First-principles data

Crystal	System	Theory	Result
CCHN adsorbed on the Al/Ni termination of NiAl(110)	-	rev-vdW-DF2	shortest C–Ni bond length between adsorbate and surface 1.91 Å; shortest C–Al bond length between adsorbate and surface 1.97 Å; shortest N–Al bond length between adsorbate and surface 1.93 Å; shortest N–Ni bond length between adsorbate and surface 2.03 Å; intra-adsorbate C–C bond length 1.42 Å; length of the C–H bond in the adsorbed state 1.10 Å
pašavaite (Pd3Pb2Te2)	relaxed using the r2SCAN functional, a the shortest axis and b the longest	LAK	G/A (ballistic) across (111) 0.214 ×10¹⁵ S/m²